DFT results

cerium-doped tetragonal-phase HfO<sub>2</sub> (P42/nmc), doping level 6.25% of cation sites, coherent with the (001) plane of the polar phase at 0% biaxial strain, in its own most stable orientation, one SQS supercell (Hf<sub>30</sub>Ce<sub>2</sub>O<sub>64</sub>) / r2SCAN+rVV10 / density 10.286 g/cm³ / effective polar phonon frequency 139 cm-1
(Y, Ta) co-doped monoclinic Hf<sub>0.5</sub>Zr<sub>0.5</sub>O<sub>2</sub> (P21/c) with 6.25% Y and 6.25% Ta on the cation sites, coherent with the (001) plane of the polar phase at 0% biaxial strain, in its own most stable orientation, one SQS supercell (Hf<sub>14</sub>Zr<sub>14</sub>Y<sub>2</sub>Ta<sub>2</sub>O<sub>64</sub>) / r2SCAN+rVV10 / density 8.023 g/cm³ / effective polar phonon frequency 343 cm-1
solid Hf(C11H19NSi)Cl2 (C11H19NSi has SMILES CC(C)(C)[N-][Si](C)(C)c1ccc[cH-]1), hypothetical molecular crystal isostructural with the Ti analogue, space group P-1, 2 f.u. per primitive cell, ordered approximation to a disordered crystal / rev-vdW-DF2 / density 1.938 g/cm³
vacancy-compensated Fe-doped Hf<sub>0.5</sub>Zr<sub>0.5</sub>O<sub>2</sub> (monoclinic, P21/c) with 12.5% Fe on cation sites and 3.12% vacancies on O sites, zero pressure, one Hf<sub>14</sub>Zr<sub>14</sub>Fe<sub>4</sub>O<sub>62</sub> SQS / r2SCAN+rVV10 / density 7.533 g/cm³ / effective polar phonon frequency 341 cm-1
ScSi (space group Cmcm), randomly placed Si vacancies, 6.2 per 100 lattice sites, or 12% of the Si sites / GGA-PBEsol / density 3.31 g/cm³ / volume change from the perfect crystal with as many sites (uncertain by 0.5 points or more) -1.2 %
wurtzite-structure Al<sub>0.75</sub>Sc<sub>0.25</sub>N containing 2.08 at.% magnesium and 2.08 at.% hafnium relative to total cations, zero pressure, one Al<sub>34</sub>Sc<sub>12</sub>HfMgN<sub>48</sub> SQS / r2SCAN+rVV10 / density 3.554 g/cm³ / effective polar phonon frequency (perpendicular to c) 620 cm-1 / effective polar phonon frequency (along c) 509 cm-1
wurtzite-structure AlN containing 25 at.% magnesium and 25 at.% germanium relative to total cations, zero pressure, one Al<sub>24</sub>Mg<sub>12</sub>Ge<sub>12</sub>N<sub>48</sub> SQS / r2SCAN+rVV10 / density 3.887 g/cm³ / effective polar phonon frequency (perpendicular to c) 605 cm-1 / effective polar phonon frequency (along c) 569 cm-1
wurtzite ZnO alloyed with Be at 8.33% of the cation sites, (0001) film, biaxial strain ε = -2%, one quasi-random cation arrangement in a Zn<sub>44</sub>Be<sub>4</sub>O<sub>48</sub> cell / r2SCAN+rVV10 / density 5.803 g/cm³ / effective polar phonon frequency (perpendicular to c) 434 cm-1 / effective polar phonon frequency (along c) 429 cm-1
polar orthorhombic (Pca21) HfO2 with Al on 6.25% of the cation sites and compensating vacancies on 1.56% of the O sites, with the dopants filling adjacent cation planes in turn, normal to the polar phase's b axis, stress-free, Hf30Al2O63 cell / r2SCAN+rVV10 / density 10.082 g/cm³ / effective polar phonon frequency 300 cm-1
wurtzite-structure AlN containing 16.7 at.% gallium and 16.7 at.% lanthanum relative to total cations, zero pressure, one Al<sub>32</sub>Ga<sub>8</sub>La<sub>8</sub>N<sub>48</sub> SQS / r2SCAN+rVV10 / density 4.631 g/cm³ / effective polar phonon frequency (perpendicular to c) 499 cm-1 / effective polar phonon frequency (along c) 462 cm-1
wurtzite GaN alloyed with Er at 16.7% of the cation sites, zero pressure, one Ga<sub>40</sub>Er<sub>8</sub>N<sub>48</sub> SQS / r2SCAN+rVV10 / density 6.811 g/cm³ / effective polar phonon frequency (perpendicular to c) 524 cm-1 / effective polar phonon frequency (along c) 472 cm-1
hexagonal TaSi<sub>2</sub> (tantalum disilicide) (space group P6<sub>2</sub>22), random distribution of silicon vacancies, 12.2 defects per 100 lattice sites, i.e. 18% of the Si sublattice / GGA-PBEsol / density 9.05 g/cm³ / volume change from the perfect crystal with as many sites (uncertain by 0.5 points or more) -3.1 %
Ga-doped polar orthorhombic Hf<sub>0.5</sub>Zr<sub>0.5</sub>O<sub>2</sub> (Pca2₁) with Ga on 12.5% of cation sites and charge-compensating vacancies on 3.12% of O sites, (001) film, biaxial strain ε = -2%, one quasi-random cation arrangement in a Hf<sub>14</sub>Zr<sub>14</sub>Ga<sub>4</sub>O<sub>62</sub> cell / r2SCAN+rVV10 / density 8.083 g/cm³ / effective polar phonon frequency 303 cm-1
solid Sr(thd)2(thf)4, C2/c phase, molecular solid, 2 formula units in each primitive cell / rev-vdW-DF2 / density 1.237 g/cm³ / lattice constant along the unique axis 9.492 Å
(Al, W) co-doped monoclinic ZrO<sub>2</sub> (P21/c) with 12.5% Al and 6.25% W on the cation sites, zero pressure, one Zr<sub>26</sub>Al<sub>4</sub>W<sub>2</sub>O<sub>64</sub> SQS / r2SCAN+rVV10 / density 5.864 g/cm³ / effective polar phonon frequency 322 cm-1
t-phase HfO<sub>2</sub> (space group P42/nmc), in-plane cell vectors of the polar phase's (111) plane scaled by 0% biaxial strain, own orientation of lowest energy / r2SCAN+rVV10 / density 10.601 g/cm³ / effective polar phonon frequency 143 cm-1